Computed values

Task: estimate the r2SCAN, against HSE06's band edges result for interstitial Ni in La3SnO6 (space group R-3).
Answer: position of the defect's donor level below E_CBM 1.69 eV, acceptor ionization energy ΔEA from the valence band edge 2.10 eV and distance of the deepest charge transition level from the closer band edge 1.61 eV

Task: estimate the r2SCAN result for magnesium orthovanadate (space group Cmce).
Answer: Wulff-averaged surface energy 0.968 J/m², percentage area of the main crystallographic form in the equilibrium habit 38 %, Wulff shape flatness 1.01, degree of elongation of the equilibrium particle shape 1.1, sphericity of the Wulff shape 0.94 and 5 nm particle formation energy -2.754 eV/atom

Task: estimate the r2SCAN result for the (110) surface of GdV2O4 (space group I41/amd).
Answer: surface energy per unit area 1.6 J/m²

Task: estimate the r2SCAN result for the (0 0 1) surface of hausmannite (manganese(II,III) oxide).
Answer: valence band maximum below the vacuum level 4.8 eV

Q: What does r2SCAN+rVV10 give for W₁₈Se₃₅S (space group P3m1)?
A: The total magnetic moment per atom is 0.0 μB/atom.

Q: What does r2SCAN+rVV10 give for RbLaSe₄ (space group P4/nbm)?
A: The total magnetic moment per atom is 0.0 μB/atom.

Task: estimate the r2SCAN+U result for Fe₄(P₄O₁₃)(PO₄)(P₂O₇) (space group P1̄) (remark: the magnetic order is undecided).
Answer: total magnetic moment per atom 0.1 μB/atom

Q: What does r2SCAN give for MoGa₂ (space group P6₂22)?
A: The heat of formation is 0.0 eV/atom.

Task: estimate the r2SCAN+U+rVV10 result for the (01-2) surface of Mg4FeO5 (space group C2/m).
Answer: surface energy per unit area 1.2 J/m²

Task: estimate the vdW-DF3-opt2 result for the (0001) surface of InSb2Te4 (space group R-3m).
Answer: surface energy per unit area 0.2 J/m²

Q: What does r2SCAN+rVV10 give for Tl₂PdBr₄ (1 0 0) (space group P4/mmm)?
A: The valence band maximum below the vacuum level is 5.2 eV.

Q: What does r2SCAN+rVV10 give for strontium monosilicide (space group Immm)?
A: The bulk modulus B0 is 46 GPa.

Task: estimate the r2SCAN result for ScTi₂PtN (space group I4/mcm).
Answer: heat of formation -1.4 eV/atom

Q: What does BEEF-vdW, on RPBE's structures give for Sc₃ZrO (1 0 0) (space group P4/mmm) (slab: large) (remark: relaxed again into space group Pm-3m)?
A: The energy of adsorption Ead of hydrogen at the BEEF-vdW level is -0.80 eV.

Task: estimate the the study of adsorption in HSE06+D4 (starting from r2SCAN's structures) result for Pb₂Te₃O₈ (1 0 0) (space group Cmcm).
Answer: HSE06-D4 adsorption energy of OH 2.28 eV

Q: What does r2SCAN give for Sc₂Mg₂N (space group P3̄m1)?
A: The heat of formation is -0.9 eV/atom.